Calculated properties

Y2AlGaO6 in R3
functional: MACE-MPA-0 (machine-learned potential)
volume per atom: 12 Å3/atom

Ge7C3 in Imm2
functional: GFN1-xTB (tight binding)
volume per atom: 17 Å3/atom